Computed values

## the gas-phase dissociative ionization e⁻ + Se(NMe2)(OH) → Se(NMe2)⁺ + OH + 2 e⁻
PBE0-D3(BJ)//ωB97X-D3(BJ) results
remark: not checked against measurements
thermodynamic energy threshold E_thr at 0 K: 10.29 eV

## gas-phase electron-impact dissociative ionization Al(SiCl3)Cl2 + e⁻ → Cl⁺ + Al(SiCl3)Cl + 2e⁻
CCSD(T)//ωB97X-D3(BJ) results
remark: not checked against measurements
thermodynamic energy threshold E_thr at 0 K: 17.86 eV

## process HfCl3(OCH2CF3)(g) + e⁻ → HfCl2(OCH2CF3)⁺(g, rearranged) + Cl(g) + 2e⁻
ωB97M-V//ωB97X-D3(BJ) results
remark: not checked against measurements
thermodynamic energy threshold E_thr at 0 K: 11.93 eV

## the gas-phase dissociative ionization e⁻ + BH2Me → BHMe + H⁺ + 2 e⁻
ωB97M-V//ωB97X-D3(BJ) results
remark: not checked against measurements
thermodynamic energy threshold E_thr at 0 K: 17.92 eV